Computed values

compound & symmetry & system & theory & remark & result \\
\hline
cubic Y$_{2}$O$_{3}$ & - & Ta$_{Y}$ center, at the 24d position, 6 × O at ⟨d⟩ = 2.28 Å, dopant-favourable limit of the growth conditions (Δμ_Ta = 0 eV, Δμ_Y = -2.59 eV, zero = pure element) & r2SCAN with HSE06 band edges & not checked against measurements & formation energy with Fermi level at valence band top (charge +2) -7.15 eV; formation energy with Fermi level at valence band top (charge +1) -2.52 eV; formation energy with Fermi level at valence band top (charge 0) 2.09 eV; formation energy with Fermi level at valence band top (charge -1) 7.24 eV; formation energy with Fermi level at valence band top (charge -2) 12.92 eV; formation energy with Fermi level in mid gap -1.49 eV \\
rutile (TiO$_{2}$) & - & C$_{i}$ center, at the chemical-potential limit giving the lowest formation energy, Δμ(C) = 0 eV (elemental reference) & r2SCAN with HSE06 band edges + a polaron self-interaction correction & a lower state may be missing; not checked against measurements & formation energy with Fermi level at valence band top (charge +3) -4.60 eV \\
hexagonal GaN & - & Sn$_{Ga}$ center, at the chemical-potential limit giving the lowest formation energy, Δμ(Sn) = 0 eV, Δμ(Ga) = -0.27 eV (elemental references) & r2SCAN with HSE06 band edges + a hydrogenic model with r2SCAN's band mass & not checked against measurements & formation energy with Fermi level at valence band top (charge 0) 2.84 eV \\
ZrSiO4 & I41/amd & Al on Zr's site, in the growth that favours it most, with chemical potentials relative to the elements of -6.64 eV for Al and -9.29 eV for Zr & r2SCAN with HSE06 band edges & not checked against measurements & formation energy with Fermi level at valence band top (charge +1) 3.17 eV; formation energy with Fermi level at valence band top (charge -1) 4.92 eV; formation energy with Fermi level in mid gap 1.70 eV \\
c-Si & - & Sr$_{Si}$ center, using elemental reference phases for the atomic chemical potentials & HSE06 & not checked against measurements & formation energy with Fermi level at valence band top (charge -1) 4.33 eV; formation energy with Fermi level at valence band top (charge -2) 5.45 eV \\
monoclinic InAl$_{7}$N$_{8}$ & Cm & Fe$_{Al}$ center, ordered alloy, lattice site 2a, coordination shell N ×4 at avg. 1.91 Å, Δμ(Fe) = -0.05 eV, Δμ(Al) = -3.06 eV w.r.t. the pure elements & r2SCAN with HSE06 band edges & the defect may not keep this charge in a larger cell; an unsure finite-size correction; not checked against measurements & formation energy with Fermi level at valence band top (charge +3) -0.32 eV \\
monoclinic ZrO$_{2}$ & - & Ni$_{Zr}$ center, at the chemical-potential limit giving the lowest formation energy, Δμ(Ni) = -1.31 eV, Δμ(Zr) = -9.04 eV (elemental references) & r2SCAN with HSE06 band edges & an unsure finite-size correction; not checked against measurements & formation energy with Fermi level at valence band top (charge -4) 16.54 eV \\
hexagonal La2O3 & P-3m1 & interstitial Mo, in the growth that favours it most, with chemical potentials relative to the elements of 0 eV for Mo & r2SCAN with HSE06 band edges & a lower state may be missing; an unsure finite-size correction; not checked against measurements & formation energy with Fermi level at valence band top (charge +6) -10.80 eV; formation energy with Fermi level at valence band top (charge +5) -8.91 eV; formation energy with Fermi level at valence band top (charge +4) -7.21 eV \\